Simulation summary

surface of dried amorphous SiO$_2$, with exposed Si atoms under strain and 1.4 free OH per square nanometre, surface O atom (bonded to Si, and to Si of the adsorbate; 0.9 Å below the adsorbate-free surface's top heavy atom) beside reacted SiH3(NiPr2) (split into C6H16NSi (on O) and H (on Si)), coverage 0.69 per nm² by r2SCAN ΔSCF on r2SCAN+rVV10 geometries (remark: its lab check passed, but had no case like this; one small patch, and a learned potential made the glass; the surface is metastable, as it has a lower form; other products may be lower) -> oxygen 1s ionisation energy referred to the adsorbate-free surface's vacuum level after calibration against a single measured line 537.51 eV, O 1s CLS relative to the substrate component -0.66 eV, initial-state part of BE(O 1s) − BE(substrate O 1s) -0.41 eV, relaxation contribution to the O 1s chemical shift with respect to the substrate peak -0.25 eV
hydroxylated monoclinic HfO2(-111), with 2.3 terminal OH and 2.3 bridging OH per nm², surface O atom (bonded to 2 Hf; 0.7 Å below the adsorbate-free surface's top heavy atom) beside the adsorbed product of the step O-H* + (O)2Hf(NEtMe)2* → (O)3Hf(NEtMe)* + HNEtMe (earlier: Hf(NEtMe)4 binds at O-H and loses NEtMe as HNEtMe, then the grafted group loses NEtMe as HNEtMe to another O-H), coverage 0.76 per nm² by r2SCAN ΔSCF on r2SCAN+rVV10 geometries (remark: its lab check passed, but had no case like this; the product may have lower forms) -> oxygen 1s ionisation energy referred to the adsorbate-free surface's vacuum level after calibration against a single measured line 534.31 eV, O 1s CLS relative to the substrate component -0.89 eV, initial-state part of BE(O 1s) − BE(substrate O 1s) -0.95 eV, relaxation contribution to the O 1s chemical shift with respect to the substrate peak 0.06 eV
Mo(110), with half a layer of O in threefold hollows (2×1), surface O atom (bonded to 3 Mo, and to Si of the adsorbate; 0.3 Å above the adsorbate-free surface's top heavy atom) beside reacted SiHMe3 (split into C3H9Si (on O) and H (on Mo)), coverage 0.89 per nm² by PBEsol ΔSCF on r2SCAN+rVV10 geometries (remark: its lab check passed, but had no case like this; other products may be lower) -> Fermi-referenced O 1s XPS binding energy calibrated to a single measured peak 531.57 eV
amorphous Al$_2$O$_3$ surface with F at an areal density of 7.2 atoms/nm², surface O atom (bonded to 2 Al; 4.2 Å below the adsorbate-free surface's top heavy atom) beside intact adsorbed ZrCl4, coverage 0.90 per nm² by PBEsol ΔSCF on r2SCAN+rVV10 geometries (remark: its lab check passed, but had no case like this; one small patch, and a learned potential made the glass; the surface is metastable, as it has a lower form; a bond of the surface opens) -> oxygen 1s ionisation energy referred to the adsorbate-free surface's vacuum level after calibration against a single measured line 537.25 eV, O 1s CLS relative to the substrate component -0.49 eV
(2×2)-O_hcp/Ru(0001) at θ_O = 0.25, surface O atom (bonded to 3 Ru, and to Al of the adsorbate; 0.1 Å above the adsorbate-free surface's top heavy atom) beside intact adsorbed AlMe2(OiPr), coverage 0.99 per nm² by PBEsol ΔSCF on r2SCAN+rVV10 geometries (remark: its lab check passed, but had no case like this) -> Fermi-referenced O 1s XPS binding energy calibrated to a single measured peak 530.88 eV
clean amorphous InGaZnO$_4$ surface, O atom (bonded to Mo) of intact adsorbed MoO2Cl2, coverage 0.86 per nm² by HSE06 ΔSCF on r2SCAN+rVV10 geometries (remark: its lab check passed, but had no case like this; one small patch, and a learned potential made the glass; partly dissociated, with a bond stretched by over 18%; at best metastable, as a reacted form is lower; less sure, as electrons probably drifted into a level that the hole pulls down) -> oxygen 1s ionisation energy referred to the adsorbate-free surface's vacuum level after calibration against a single measured line 537.45 eV, O 1s CLS relative to the substrate component 1.41 eV
bare Ir(111), O atom (bonded to 2 O, and to Ir of the surface) of intact adsorbed O3, coverage 0.98 per nm² by PBEsol ΔSCF on r2SCAN+rVV10 geometries (remark: at best metastable, as a reacted form is lower) -> Fermi-referenced O 1s XPS binding energy calibrated to a single measured peak 532.97 eV